We ran r²SCAN on In3B2SbAs4 (Imm2, #44) (uniaxial strain ∥ [100]: -3.6%, transverse dimensions constant) and found that its nearest-neighbor distance averaged over all atoms is 2.353 angstrom, its min. In–1NN distance is 2.545 angstrom and its distance from In to its farthest first-shell neighbor is 2.772 angstrom.